crystal, symmetry, case, theory, remark, result
PdSnS, Pca21, "(010) surface, 12.2 Å film", HISS, "doubtful: the k-points may have missed a band edge, or a crossing of bands", electron affinity (EA) 3.83 eV
CoAl3 intermetallic, #194, "(0001) surface, 11.2 Å film", r²SCAN, -, surface energy 1.72 J/m^2
CsAuS, Cmcm, -, HSEsol, -, theoretical largest energy gap near the Fermi level 2.698 eV; theoretical HOMO-LUMO gap 2.698 eV
neptunium copper germanide (NpCu2Ge2), #139, "(100) surface, 8.0 Å film", r²SCAN, -, theoretical band gap E_g 0.00 eV
strontium lead zirconium selenide (SrPbZr2Se6), #31, -, SevenNet-l3i5 (machine-learned potential), doubtful: the cell and its end members may not have kept one structure, mixing energy relative to SrZrSe3 and PbZrSe3 in the Pnma structure 16.80 meV atom⁻¹
TcBr3 (technetium(III) bromide), #59, -, PBEsol+DMFT, -, largest paramagnetic-state d-shell local moment at long times 1.072 Bohr magnetons; maximum short-time (τ = 0) d-shell moment 1.795 Bohr magnetons
FeSO4 (iron(II) sulphate), #31, "(100) surface, 11.9 Å film", GGA-PBEsol, not the ground state, electron affinity (EA) 4.96 eV
zirconium nickel antimonide (Zr2Ni2Sb), #127, -, MACE-MPA-0 (machine-learned potential), -, enthalpy of formation -0.59 eV atom⁻¹
Ba2SrMgO, P4/mmm, "Y substituting for Ba, 1 in 12", HSE03, -, average DOS within approximately ±0.4 eV of the Fermi level 0.670 states/eV per atom
strontium copper arsenide (SrCu4As2), #136, "Mg_Cu, 1 in 16", GGA-PBEsol, -, average DOS within approximately ±0.4 eV of the Fermi level 0.248 states/eV per atom
PtNi5 intermetallic, #123, "(110) surface, 10.9 Å film", HSE, "doubtful: the cells may be in different spin or electronic states, so their differences needn't come from the stated change", average DOS within approximately ±0.2 eV of the Fermi level 0.221 states/eV per atom; spin polarisation near the Fermi level -14.17 %; largest on-site spin moment 1.296 Bohr magnetons
Zr2PdNi3Al2 intermetallic, #156, "Ga_Al (next to 3 Ni and 3 Pd), 1 in 8", HSE, -, average DOS within approximately ±0.4 eV of the Fermi level 0.470 states/eV per atom
RbAuC2, P4/mmm, "(110) surface, 15.8 Å film", optB88-vdW, -, ionization potential 4.95 eV
vanadium molybdenum germanide (V6MoGe), #200, -, LAK, -, theoretical band gap E_g 0.00 eV
L12 CrPt3, Pm-3m, "(111) surface, 6.7 Å film", GGA-PBEsol, -, magnetic moment per atom 0.67 Bohr magnetons per atom
lanthanum gold germanide (La2AuGe), #123, -, MACE-MPA-0 (machine-learned potential), -, elastic constant C44 16.30 GPa; ν_VRH 0.432
Ni2InBi3 intermetallic, #132, -, DFT-LDA, -, theoretical band gap E_g 0.00 eV
Cu2HgSiSeTe3, #8, "(010) surface, 12.8 Å film", r²SCAN+SOC, doubtful: it includes the strain energy of another functional's geometry, surface energy 0.45 J/m^2
TaAu2Cu, P4mm, -, rev-vdW-DF2, doubtful: it includes the strain energy of another functional's geometry, enthalpy of formation -0.02 eV atom⁻¹
TiAg intermetallic, -, "(101)-cut slab, about 14 Å thick, with Cd for the outermost Ag", HSEsol, -, electron work function 4.15 eV
titanium molybdenum antimonide (Ti2MoSb), #123, "Ta_Ti, 1 in 16", OFR2, -, average DOS within approximately ±0.4 eV of the Fermi level 0.677 states/eV per atom
Ba2LaRh intermetallic, #129, "(100) surface, 8.2 Å film", r²SCAN, -, surface energy 0.57 J/m^2
Hf3Te2, I4/mmm, "Au substituting for Hf (13-fold site), 1 in 15", mBEEF, -, average DOS within approximately ±0.4 eV of the Fermi level 0.510 states/eV per atom
Au7Cd2Ag intermetallic, #8, -, N12, -, theoretical band gap E_g 0.00 eV
LaHS2, P21/m, -, optB88-vdW, -, volume 22.4 Å3/atom
AuAgCuIn, P3m1, "(11-20) surface, 8.9 Å film", SOGGA, doubtful: it includes the strain energy of another functional's geometry, surface energy 0.81 J/m^2
TiSi3C4, #38, "vanadium dopant on a Ti site, 1 in 6", GGA-PBEsol, -, ΔE_sub 0.91 eV
ruthenium iridium oxide (RuIr3O8), #148, "neutral Ru_Ir, 24-atom cell", r²SCAN, -, average DOS within approximately ±0.4 eV of the Fermi level 0.581 states/eV per atom
cobalt iridium germanide (Co7IrGe8), #146, -, SevenNet-0 (machine-learned potential), -, "shear modulus (VRH average) 31.69 GPa; Hill-averaged Young's modulus 88.40 GPa; maximum phonon frequency at Γ (simulation cell) 281.1 1/cm; mixing energy relative to CoGe and IrGe in the P213 structure -0.059 meV atom⁻¹; ν_VRH 0.395; speed of sound (longitudinal, polycrystalline) 4.374 km/s"
Be2Zn2Te3Se, Pm, -, PET-MAD-S 1.6+D3(BJ) (machine-learned potential), -, enthalpy of formation -0.56 eV atom⁻¹
In6Ga4As5P3Sb2, Cm, -, r²SCAN, -, enthalpy of formation -0.31 eV atom⁻¹
scandium titanium silicide (ScTiSi), -, "(001)-cut slab, about 7 Å thick (on the ordered crystal's own axes), with Zr for the outermost Sc", DFT-LDA, -, theoretical band gap E_g 0.00 eV